Calculated properties

## ZnBaS2O8 (space group R-3, #148)
DFT (PBEsol) results
G_Hill: 32.17 GPa
Hill-averaged Young's modulus: 81.63 GPa
single-crystal elastic constant C11: 117.9 GPa
single-crystal elastic constant C12: 39.97 GPa
single-crystal elastic constant C13: 40.71 GPa

## MoNbTa2P4 (space group Pmm2, #25)
MACE-MPA-0 (machine-learned potential) results
lowest zone-center optical phonon frequency (negative if imaginary): 81.93 cm^-1

## HfAlB4 (space group P6/mmm), 1 + 1 superlattice
r2SCAN meta-GGA results
300 K lattice-scattering resistivity in the basal plane: 10.85 micro-ohm cm
phonon-limited resistivity along the c axis at 300 K: 11.23 micro-ohm cm
λep: 0.393
conduction-electron mean free path at 300 K: 12.48 nm

## Ag4NaBr5 (space group I4/mmm, #139)
GFN1-xTB (tight binding) results
single-crystal elastic constant C33: 84.26 GPa
single-crystal elastic constant C44: 5.88 GPa
Hill-averaged Poisson ratio: 0.398
polycrystalline longitudinal sound velocity: 3.293 km s⁻¹
isotropic aggregate VS: 1.354 km s⁻¹
elastic Debye temperature θD: 156.3 K

## Al4Ga2PNAs4 (space group Cm, #8)
DFT-LDA results
remark: doubtful: it includes the strain energy of another functional's geometry
formation enthalpy: -0.47 eV per atom

## TaHf2Si6 (space group C222, #21)
DFT (PBEsol) results
bulk modulus B: 164 GPa

## Ag2SrGe2 (space group I4/mmm, #139), lattice fixed to that of SrNi2Ge2
r2SCAN+SOC results
N(E) within ~0.2 eV of EF: 0.236 states/eV per atom

## Ni2PtSi4 (space group R-3m, #166)
HSE06 hybrid DFT results
single-crystal elastic constant C33: 397.6 GPa
single-crystal elastic constant C44: 86.46 GPa
Hill-averaged Poisson ratio: 0.330
polycrystalline longitudinal sound velocity: 6.088 km s⁻¹
isotropic aggregate VS: 3.066 km s⁻¹
elastic Debye temperature θD: 430.1 K

## NbS2F2 (space group P-1, #2)
r2SCAN+D3(BJ) results
volume: 16.6 Å^3/atom

## Cu5Co (space group P4/mmm, #123)
MACE-MPA-0 (machine-learned potential) results
volume: 11.9 Å^3/atom

## NaK2I3 (space group Immm, #71)
DFT (PBEsol) results
volume: 39.6 Å^3/atom

## ordered Sc0.5Al0.5N (space group Pmc2_1, #26)
rev-vdW-DF2 results
remark: doubtful: it relaxed to a cell whose proportions differ from the given one's by over 8%
formation enthalpy: -1.66 eV per atom